DFT results

## initially bare Ni(100), after adsorbing 4.2 H per nm², 0.96 nm² cell
r2SCAN+rVV10 results
remark: a rebuilt layer, which a real surface needn't reach; from a provisional projection
mean ICOHP of the intact back bonds to Ni before the modification (surface Ni bonded to 1 H of the added atoms): -1.15 eV
mean ICOHP of the intact back bonds to Ni after the modification (surface Ni bonded to 1 H of the added atoms): -0.97 eV